DFT results

| compound | space group | case | functional | remark | result |
|---|---|---|---|---|---|
| chlorinated rutile TiO2(110), with 2.6 terminal Cl and 2.6 bridging Cl per nm² | - | O atom (bonded to H and C, and to Ti of the surface; donating an H bond to Cl) of intact adsorbed MeOH, at a coverage of 0.87/nm² | r2SCAN+rVV10 | - | bond length O-H 0.98 Å; bond length O-C 1.44 Å; bond length O-Ti (to the surface) 2.07 Å; hydrogen-bond length from H to its acceptor (donated to Cl) 2.07 Å; height above the adsorbate-free surface's top heavy atom -0.5 Å |
| monoclinic zirconia | P2₁/c | Ta_Zr-Cl_O associate, energetically preferred configuration in each charge state | r2SCAN | the supercell may bias an open shell's anisotropy; not checked against measurements | slope of the formation energy with tensile biaxial strain in the (001) plane (charge 0) -193 meV/%; slope of the formation energy with tensile strain under uniaxial stress along [100] (charge 0) -17 meV/% |
| TiN | Fm-3m | ordered alloy with B on 1 of 8 N sites, neutral Ti8N7B cell of symmetry Fm-3m, in tension along [100], other stresses relaxed | r2SCAN | - | strain energy (at 1% tensile strain) 1.6 meV/atom; strain energy (at 2.5% tensile strain) 9.0 meV/atom; strain energy (at 5% tensile strain) 32.6 meV/atom; strain energy (at 7.5% tensile strain) 66.4 meV/atom; strain energy (at 10% tensile strain) 106.7 meV/atom; strain energy (at 12.5% tensile strain) 150.4 meV/atom |
| gallium zinc oxide (amorphous, 1 Ga per 1 Zn) | - | Ga atom (neighbours O at 1.83, 1.93, 1.95, 1.95 and 2.12 Å; nearest metal Zn at 3.12 Å), defect-free quenched configuration #3 | LAK ΔSCF on r2SCAN geometries | not checked against measurements; a learned potential made the glass | core-level Ga 2p binding-energy shift (relative to its element's mean in the defect-free film) -0.14 eV |
| gas-phase dissociative ionization e⁻ + Te(NEtMe)2 → Te(NEtMe)⁺ + NEtMe + 2 e⁻ | - | - | B2GP-PLYP-D3(BJ)//ωB97X-D3(BJ) | not checked against measurements; a ground state's spin is unsure | thermochemical threshold energy at 0 K 9.03 eV |
| amorphous Ru₇₀Ta₃₀ with one Ru atom replaced by La | - | mean value over the sites sampled | PBEsol on r2SCAN geometries | not checked against measurements; a learned potential made the glass; only 1 site gave a value; sites were chosen for an easy hop of the host's atom | barrier to hop into a neighbouring Ru vacancy 0.06 eV |
| ZrSSe monolayer (S-Zr-Se from the bottom) on PtSe₂, the upper layer displaced by 5/12 of the long diagonal of the cell relative to AbC CbA stacking | - | lateral sites named A, B, C from below, anions in upper case, cations in lower case, layers strained to a common in-plane lattice, AbC AcB at 1/3 | r2SCAN+rVV10 | not checked against measurements | energy relative to AbC AcB stacking 5.30 meV per unit cell; interlayer spacing between the facing atomic planes 3.171 Å; electrostatic potential step (vacuum above minus below) 9.6 mV |
| amorphous-phase Y₂O₃ | - | reaction Y-O + HCl → Y-Cl + H-O of one molecule with one Y-O bond, a 2.27-Å bond chosen so that the product is low in energy, with 7 O on the attacked Y and 4 Y on the leaving O at 93°, 123° and 133° to the bond | r2SCAN+rVV10 | a learned potential made the glass; other bonds change too; the molecule falls apart with no barrier; the attacked bond doesn't fully break; includes a lasting rearrangement of the glass; includes a settling of the glass itself | zero-point correction to the reaction energy (from the free gas and the empty glass) 0.17 eV |
| β-Si₃N₄(0001) (clean surface) | - | etch step *NH2 + *NH → *N + NH3(g) (NH3 forming from NH2 and a neighbouring NH; once the site has reacted with 3 HBr), 1.50 nm² surface cell | rev-vdW-DF2//r2SCAN+rVV10 | not checked against measurements; the initial surface may have a lower form; the surface is metastable, as it has a lower form | reaction energy (to the separated products) 1.57 eV; reaction energy (to the adsorbed products, before desorption) -0.26 eV |
| amorphous Ga-Zn oxide (Ga:Zn = 1:5) | - | Zn atom (bonded to 4 O; to 5 O without the defect; 2.02 Å from the defect) at an O vacancy (charge +2; the missing O was bonded to 1 Ga and 2 Zn; nearest metals Zn at 2.0 Å, Zn at 2.7 Å, Ga at 2.7 Å, Zn at 2.8 Å and Zn at 3.0 Å) | r2SCAN | such values missed their lab check; a learned potential made the glass; includes a lasting rearrangement of the glass | quadrupole coupling C_Q of ⁶⁷Zn 21.7 MHz; field-gradient asymmetry η 0.82 |
| dissociation of adsorbed Pt(CH₃) into Pt* and CH₃* on Pt(111) | - | - | optB88-vdW//rev-vdW-DF2 | this method puts whole depositions too far uphill | reaction energy (each species adsorbed separately) 0.18 eV |
| initially clean Mo(110) with 4.8 S atoms added per nm² | - | recoil ejection of S from the surface, outermost surface S, 3-fold coordinated to Mo, one run after a 6.297 eV kick straight out along the normal, lateral cell area 0.84 nm², 0 K | r2SCAN molecular dynamics | - | rise of the S (at 8.9 fs) 0.53 Å; rise of the S (at 19.91 fs) 1.05 Å; rise of the S (at 35.28 fs) 1.58 Å; rise of the S (at 52.91 fs) 2.01 Å; rise of the S (at 82.58 fs) 2.54 Å |
| 4H-silicon carbide | - | point defect Cl_C, 4H, q = +1, C site (4 × Si at 1.88–1.90 Å) | r2SCAN | such values missed their lab check; the ground state's spin is unsure | initial-state C 1s binding-energy shift from the perfect crystal (mean over 3 atoms 3.1 Å from the defect's centre, the 3rd highest in value of 3 sorts there) 0.32 eV; initial-state C 1s binding-energy shift from the perfect crystal (mean over 5 atoms 3.1 Å from the defect's centre, the 2nd highest in value of 3 sorts there) 0.73 eV; initial-state C 1s binding-energy shift from the perfect crystal (mean over 4 atoms 3.1 Å from the defect's centre, the highest in value of 3 sorts there) 0.79 eV |
| Y-doped wurtzite Al₀.₆₇Sc₀.₃₃N with Y on 16.7% of cation sites | - | (0001) film, +1% biaxial strain, Al₂₄Sc₁₆Y₈N₄₈ SQS cell, homogeneous polarization switching via the h-BN-like structure | LDA | the same calculation in r2SCAN+rVV10 missed its lab check; real films switch at far lower fields | intrinsic coercive field from the path's steepest slope (forward) 11.0 MV/cm; intrinsic coercive field from the path's steepest slope (backward) 11.2 MV/cm |
| [Cu(C₁₀H₁₂N₂O₈)(OH)]3− in water | - | octahedral, doublet, ligand bound by 2 amine N and 3 carboxyl O; ligand, in any protonation state: ethylenediaminetetraacetate | B3LYP-D4/C-PCM with 12 explicit outer waters | - | mean bond length from Cu to the ligand's carboxyl O 2.160 Å; mean bond length from Cu to the ligand's amine N 2.247 Å; mean bond length from Cu to hydroxide 1.941 Å; number of hydrogen bonds donated to the outer waters 0.00; number of hydrogen bonds accepted from the outer waters 12 |
| diamond cubic silicon | Fd3̄m | Oᵢ-Te_Si associate, charge +1, spin 1/2, about Cs symmetry, nucleus: Si with 3 Si at 2.33 to 2.34 Å and 1 Te at 2.58 Å, 4.44 Å from the atom with the most spin | DD-PBE0 on HSE06 geometries | probably depends on the cell's size | net spin on the atom (in its Voronoi cell) 0.063 electrons |
| α-cristobalite SiO2(101) with 4.9 single silanols per nm² | - | band of the rock of CH3 bonded to N (the 3rd highest in wavenumber of 3 such; 4 modes per cell) at the reacting site after the step O-H* + HfCp(NMe2)3 → O-Hf(C5H5)(NMe2)2* + HNMe2, 1.6 nm² cell | PBEsol | not checked against measurements; the product may have lower forms | infrared intensity (per cell, field normal to the surface) 40 km/mol |
| reaction NH* → H* + N* on Al/Cu-terminated θ-CuAl2(101) | - | - | RPBE//rev-vdW-DF2 | not checked against measurements; the surface itself rearranges | reaction energy (each species adsorbed separately) 0.26 eV |
| As on Al's site near the interface of Al2O3 on cation-terminated In0.5Ga0.5As(001) | - | 5.8 Å into the amorphous Al2O3 from interface 1, the upper cation-terminated (001) face of In0.5Ga0.5As against Al2O3, at a site bonded to 5 O | TASK | one site in one model; one charge is only metastable; includes a wider rearrangement of the stack; not converged with the cell's size; the same calculation in HSE06 missed its lab check | transition level above valence band of In0.5Ga0.5As (+2/0) -0.22 eV; transition level above valence band of In0.5Ga0.5As (+1/0) -1.51 eV |
| theta-alumina | - | Si_Al-Si_Al associate, charge -1, spin 1/2, on the Al site with 4 O at a mean 1.77 Å and the Al site with 6 O at a mean 1.93 Å, about Cs symmetry, nucleus: Al with 6 O at 1.84 to 1.98 Å, 3.23 Å from the atom with the most spin, mean of 2 alike | HSE06 | this charge is never the stable one; the isotropic part lacks core polarization | isotropic ²⁷Al hyperfine coupling a 41.7 MHz; axial ²⁷Al hyperfine coupling b (A∥ = a + 2b) 2.65 MHz |
| amorphous InGaZnO_x (In/Ga/Zn molar ratio 1/4/1) | - | In atom (bonded to 5 O; 3.37 Å from the defect) at interstitial H (charge -1; as H on metal; nearest metals Ga at 1.6 Å, Zn at 2.7 Å, Ga at 3.1 Å, Ga at 3.2 Å and Zn at 3.3 Å) | r2SCAN | not checked against measurements; a learned potential made the glass; usually not the lowest form at this charge; without the cell's charged background, about 0.2 eV higher per unit of positive charge; with the core hole its sign may differ | initial-state In 1s binding-energy shift (relative to its element's mean in the defect-free film) -0.18 eV; initial-state In 1s binding-energy shift (relative to the same atom without the defect) -0.04 eV |
| Ga₂O₃ with an amorphous structure | - | O atom (bonded to 3 Ga; 2.57 Å from the defect) at an O vacancy holding one H (charge +1; as H on metal; the missing O was bonded to 3 Ga; nearest metals Ga at 1.8 Å, Ga at 2.2 Å, Ga at 2.3 Å, Ga at 3.1 Å and Ga at 3.6 Å) | r2SCAN | not checked against measurements; a learned potential made the glass; without the cell's charged background, about 0.2 eV higher per unit of positive charge; with the core hole its sign may differ | initial-state O 1s binding-energy shift (relative to its element's mean in the defect-free film) 0.28 eV; initial-state O 1s binding-energy shift (relative to the same atom without the defect) -0.19 eV |
| 2H-aluminum nitride | - | S_N-Be_Al associate, charge 0, atom: S with 1 Be at 2.12 Å and 3 Al at 2.20 to 2.24 Å, part of the defect | r2SCAN | - | Bader charge of S (ground state) -1.67 e |
| indium gallium oxide (amorphous, 1 In per 2 Ga) | - | H atom (of a hydroxyl; nearest O at 1.000 and 1.59 Å; its O has Ga at 2.08 Å (which has 5 O), Ga at 2.13 Å (5 O), In at 2.20 Å (6 O)) at interstitial H (charge +1; as a hydroxyl; nearest metals In at 2.5 Å, In at 2.5 Å, In at 2.7 Å, Ga at 2.7 Å and Ga at 2.7 Å) | HSE06 on r2SCAN geometries | such values missed their lab check, which had only other elements; a learned potential made the glass | quadrupole coupling C_Q of ²H 0.188 MHz; field-gradient asymmetry η 0.07 |
| Cs/1T-HfS₂ monolayer with one upper-face S monovacancy (one Cs atom, no substrate) | - | adsorption minimum, atom coming from beneath the sheet | r2SCAN+rVV10 | - | Bader charge of Cs 0.90 e; Hirshfeld moment of Cs 0.00 μB; net spin moment 1 μB; shortest Cs-S distance 3.40 Å |
| CoSi₂ (cobalt disilicide) | Fm3̄m | one B atom captured by the Si monovacancy | r2SCAN | not checked against measurements; the lowest interstitial has a host atom off its site, which may take a high barrier to reach; in the undisturbed crystal it would dissolve less, bind to vacancies much more strongly and perhaps move faster | log10 of the vacancies per host atom needed to trap half of the B (100 °C) -17.8; log10 of the vacancies per host atom needed to trap half of the B (400 °C) -10.0; log10 of the vacancies per host atom needed to trap half of the B (800 °C) -6.3 |
| amorphous In-Ga oxide (In:Ga = 1:5) | - | O atom (neighbours Ga at 1.83 Å (which has 4 O), Ga at 1.89 Å (5 O), In at 2.14 Å (5 O)), defect-free, quenched sample 4 | r2SCAN ΔSCF | not checked against measurements; a learned potential made the glass | core-level O 1s binding-energy shift (relative to its element's mean in the defect-free film) -0.10 eV |
| interstitial F in amorphous In-Ga-O with an In/Ga atomic ratio of 2/1 | - | - | DD-PBE0 | a learned potential made the glass; not checked against measurements; a lower hop is often missed; one hop doesn't show how mobile it is | standard deviation over sites of the lowest single-hop barrier (charge -1, F moves to another place) 0.53 eV |
| [Pt(NH₂OH)₂(H₂O)₂]2+ (solvent: water) | - | square planar, singlet, ligand bound by 2 amine N, protonated at O on N ×2; ligand, in any protonation state: hydroxylamine | B3LYP-D4/C-PCM with no outer waters | - | bond length from Pt to the ligand's amine N 2.022 Å; bond length from Pt to water 2.089 Å |
| indium zinc oxide (amorphous, 2 In per 1 Zn) | - | Zn atom (bonded to 5 O at 2.02 to 2.10 Å), defect-free quenched configuration #3 | LAK on r2SCAN geometries | such values missed their lab check; a learned potential made the glass | quadrupole coupling C_Q of ⁶⁷Zn 21.3 MHz |
| a 5-atom W cluster on bare α-MoO3(010) | - | lowest form found, unreacted with the surface | rev-vdW-DF2 | the same calculation in r2SCAN+rVV10 missed its lab check; may include a change of the surface itself; an atom lies within the surface; includes a change of depth between the clusters; a much lower form may have been missed; rests on an intact structure that is metastable against reacting with the surface; the program warned about an electronic state | energy to split into adsorbed clusters of 3 and 2 atoms -0.59 eV |
| gallium zinc oxide (amorphous, 2 Ga per 1 Zn) | - | O atom (neighbours Ga at 1.85 Å (which has 4 O), Zn at 1.87 Å (4 O), Zn at 1.95 Å (4 O); 3.83 Å from the defect) at an O vacancy with one H 4.1 Å away (charge -1; as H on metal; the missing O was bonded to 2 Ga and 1 Zn; the metals nearest to the vacant site are Zn at 1.3 Å, Ga at 1.4 Å, Ga at 2.5 Å, Ga at 3.3 Å and Ga at 3.7 Å) | HSE06 ΔSCF on r2SCAN geometries | not checked against measurements; a learned potential made the glass; metals trap two of the electrons; includes a lasting rearrangement of the glass; without the cell's charged background, about 0.2 eV higher per unit of positive charge | core-level O 1s binding-energy shift (relative to its element's mean in the defect-free film) -0.93 eV |